Computed values

| compound | theory | remark | reaction energy with each species adsorbed separately [eV] |
|---|---|---|---|
| reaction Ti(CH3CH(CH3)O)3* → Ti(CH3CH(CH3)O)2* + CH3CH(CH3)O* on Si-terminated C54-TiSi2(111) | r²SCAN+rVV10//rev-vdW-DF2 | this method puts whole depositions too far uphill | 0.43 |